formula; space group; system; functional; result; observed
BaSr₂O₃; No. 164; -1% strain applied along the [0001] axis; RPBE; calculated bandgap energy 2.86 eV; -
TiTa; No. 65; -; WC; "electronic DOS in a window of about ±0.2 eV centered on the Fermi energy 1.712 states/eV per atom; mean Fermi speed 3.680 10⁵ m/s"; -
BaCaRe₂H₁₈; No. 164; +3.6% strain applied along the [0001] axis; GGA-PBE; "m_h* (harmonic average over directions) 0.676 m_0; strain-induced change in total energy 1.946 meV/atom; σ (uniaxial, tension positive) 2.380 GPa"; -
ZrMoN₂; No. 166; -; PET-OMat-S (machine-learned potential); "isotropic shear modulus μ (Hill approximation) 74.40 GPa; aggregate Young's modulus Y (VRH) 205.4 GPa; elastic constant C11 401.6 GPa; elastic constant C12 288.5 GPa; elastic constant C13 187.2 GPa; elastic constant C33 456.2 GPa"; -
InB₂N₃; No. 187; -; rev-vdW-DF2; volume per atom 12.7 Å³/atom; -
LaYNb₂O₈; No. 5; applied [100]–[010] shear of +2.25%; GGA-PBEsol; calculated bandgap energy 3.55 eV; -
InN; F-43m; -; AM05+SOC; calculated bandgap energy 0.00 eV; band gap = 0.61 eV (zincblende, direct)
Hf₂Ti₃N₅; No. 12; +2.25% strain applied along the [001] axis; PET-OMat-S (machine-learned potential); "strain-induced change in total energy 5.230 meV/atom; σ (uniaxial, tension positive) 7.068 GPa"; -
YInGa₂N₄; No. 47; -; vdW-DF; volume per atom 12.9 Å³/atom; -
GaAlO₃; No. 155; under uniaxial strain of +3.6% in the [0001] direction, other dimensions fixed; GGA-PBE; "strain-induced change in total energy 13.39 meV/atom; σ (uniaxial, tension positive) 12.88 GPa"; -
Sr₂AlTaO₆; No. 12; -; MACE-MPA-0 (machine-learned potential); volume per atom 12.1 Å³/atom; -
Nd2AlGaO6; R-3; +3% biaxial strain in the (0001) plane, other dimensions held; GGA-PBEsol; "maximum site-projected spin moment 2.837 μB; strain-induced change in total energy 26.13 meV/atom; mean in-plane stress (negative in compression) 12.55 GPa"; -